DFT results

Within r2SCAN+rVV10, Pnma Fe3C(010) on Fm-3m Au(111) is found to have a work of separation of 3.40 J/m², a shortest distance across of 2.59 Å and a contact potential of -0.998 eV.
Within r2SCAN+rVV10, hexagonal NiSb(10-11)/cubic TiC(100) is found to have a work of separation of 2.19 J/m², a shortest distance across of 1.87 Å and a contact potential of -0.122 eV.
Within r2SCAN+rVV10, orthorhombic MoO3(100)/tetragonal Ba2ZrO4(001) is found to have a work of separation of 0.581 J/m², a shortest distance across of 2.69 Å and an interface dipole of 3.06 eV.
tetragonal AgGaS2(101)/tetragonal InGaAs2(001) [zincblende (100)] was studied in r2SCAN+rVV10, where its work of separation equals 0.785 J/m², its shortest distance across equals 2.47 Å and its interface dipole equals 0.434 eV.